First-principles data

According to transition-state theory on HSE06-D3(BJ)//r2SCAN+rVV10 with a ωB97M-V cluster correction, the reaction O-VCl3* + H2O → O-VCl2(OH)* + HCl (co-reactant's ligand exchange; following O-H* + VCl4 → O-VCl3* + HCl; the grafted V is bonded to one O and one OH of the surface) on OH-terminated α-cristobalite SiO2(101), 4.9 single SiOH/nm² (in-plane supercell area 1.63 nm²) (remark: r2SCAN+rVV10 missed its lab check on barriers; the products lie above the transition state) has a log10 of the number of barrier crossings per second per free site from the gas at 1 Torr, 200 °C of 3.8, a log10 of the number of barrier crossings per second per free site from the gas at 1 Torr, 300 °C of 3.4, a log10 of the number of barrier crossings per second per free site from the gas at 1 Torr, 400 °C of 3.2, a log10 of the rate constant in s⁻¹ from the adsorbed state at 100 °C of 2.4, a log10 of the rate constant in s⁻¹ from the adsorbed state at 200 °C of 4.5 and a log10 of the rate constant in s⁻¹ from the adsorbed state at 300 °C of 5.8.